First-principles data

Crystal, Symmetry, Case, Functional, Remark, Result, experiment
Cr1 Se1 Te1, No. 156, -, v2-sregTM, -, density of states within about 0.2 eV of the Fermi level 0.499 states/eV per atom; mean Fermi velocity 4.773 10⁵ m/s; spin polarisation near the Fermi level 43.58 %; largest spin moment on one atom 2.799 μB, -
chalcostibite copper antimony disulfide, No. 62, -1.6% uniaxial strain along [010], DFT-HSE06, -, longest distance from Cu to its first shell of neighbours 2.330 Å; mean transverse strain 0.466 %, -
Be1 S2 Zn1, No. 115, -, DFT-PBEsol, -, volume 17 Å³/atom, -
C3 Ge1 Si1 Sn5, No. 8, -, DFT-HSE06, -, volume 20 Å³/atom, -
black phosphorus, No. 64, "-2.25% uniaxial strain along [100], other dimensions held", LDA (VWN), -, calculated band gap 0.0 eV, "unstrained P (black, Cmce): band gap = 0.31 eV (electrical and photoconductivity measurements)"
C2 Ge3 La2 Si1 W4, No. 107, -0.8% uniaxial strain along [110], DFT-r2SCAN, without LO-TO splitting, highest zone-center phonon 759 cm-1, -
AgAlS2 (silver aluminium sulfide), No. 156, -, DFT-PBEsol, without LO-TO splitting, highest zone-center phonon 445 cm-1, -
As1 Au1 S2, No. 6, on the lattice of AuPS2, r2SCAN+D3(BJ), -, lowest optical phonon at the zone centre (negative if imaginary) 74.11 cm⁻¹, -
Cd1 O6 Se1 Ti1, No. 149, on the lattice of CdTiTeO6, DFT-HSE06, -, mean distance to the nearest neighbour 1.897 Å; mean distance from the Se site to its 6 nearest neighbours 1.811 Å, -
YP2, P6/mmm, -, DFT-PBEsol, without LO-TO splitting, highest zone-center phonon 210 cm-1, -
GaAl4P4Sb, R3m, -, PBEsol+D3(BJ), doubtful: the gap is so narrow that the bands may be crossed or inverted, calculated smallest direct gap 0.191 eV, -
Cd1 Mg1 Se2, No. 7, -, DFT-r2SCAN, -, mean electronic relative permittivity 5.588; long-wavelength refractive index (mean over directions) 2.364, -